DFT results

* 4H-silicon carbide, Rh on the Si site (Rh(Si)), 4H polytype, charge -2, spin 3/2, on the hexagonal site of Si, about C3v symmetry, nucleus: Si with 4 C at 1.83 to 1.90 Å, 3.08 Å from the atom with the most spin, mean of 3 alike: HSE06 (remark: the isotropic part lacks core polarization) smallest-magnitude principal value of the ²⁹Si hyperfine tensor -2.96 MHz, ²⁹Si hyperfine parameter A_2 (principal values ordered by magnitude) -3.40 MHz, ²⁹Si A-tensor eigenvalue of greatest magnitude -3.57 MHz
* diamond cubic Si (Fd-3m), S on Si's site next to Sn on Si's site, charge +1, spin 1/2, about C3v symmetry, nucleus: Si with 4 Si at 2.35 to 2.37 Å, 3.76 Å from the atom with the most spin, mean of 6 alike: HSE06 (remark: probably depends on the cell's size; the isotropic part lacks core polarization) smallest-magnitude principal value of the ²⁹Si hyperfine tensor -13.3 MHz, ²⁹Si hyperfine parameter A_2 (principal values ordered by magnitude) -14.2 MHz, ²⁹Si A-tensor eigenvalue of greatest magnitude -16.3 MHz